Calculated properties

| compound | space group | case | method | result |
|---|---|---|---|---|
| HfTaSi | Ima2 | fixed HfZrSi cell | r²SCAN | electronic DOS in a window of about ±0.2 eV centered on the Fermi energy 0.552 states/eV per atom |
| WMoGe4 | C2/m | - | PBEsol | electronic DOS in a window of about ±0.2 eV centered on the Fermi energy 0.261 states/eV per atom; isotropically averaged Drude plasma energy 2.803 eV; mean ρ0 × λ over crystal directions 30.26 10⁻¹⁶ Ω m² |
| TiRu6Rh | Fm-3m | - | LDA (VWN) | electronic DOS in a window of about ±0.2 eV centered on the Fermi energy 1.001 states/eV per atom |
| Ta8Al | I4/mmm | - | r2SCAN+SOC | electronic DOS in a window of about ±0.2 eV centered on the Fermi energy 0.984 states/eV per atom |
| ZnTi5 | P-6m2 | on the lattice of MgTi5 | HSEsol | electronic DOS in a window of about ±0.2 eV centered on the Fermi energy 0.496 states/eV per atom |
| BaCu4As2 | Cmmm | at 5 GPa | LDA | electronic DOS in a window of about ±0.2 eV centered on the Fermi energy 0.370 states/eV per atom |
| Ag6InSn | Fm-3m | - | GAM | electronic DOS in a window of about ±0.2 eV centered on the Fermi energy 0.314 states/eV per atom |
| CuAsS | P-3m1 | on the lattice of CuAsSe | LDA | electronic DOS in a window of about ±0.2 eV centered on the Fermi energy 0.298 states/eV per atom |
| ScW5 | Cmmm | - | HSE03+SOC | electronic DOS in a window of about ±0.2 eV centered on the Fermi energy 0.478 states/eV per atom |
| Ru2Ni3Ag | P4/mmm | - | LDA | electronic DOS in a window of about ±0.2 eV centered on the Fermi energy 1.303 states/eV per atom |
| Hf2Rh6C | Fm-3m | - | vdW-DF-cx | electronic DOS in a window of about ±0.2 eV centered on the Fermi energy 0.673 states/eV per atom |
| TiSe2 | R-3m | - | r²SCAN | electronic DOS in a window of about ±0.2 eV centered on the Fermi energy 0.227 states/eV per atom; mean Fermi speed 3.504 10⁵ m/s |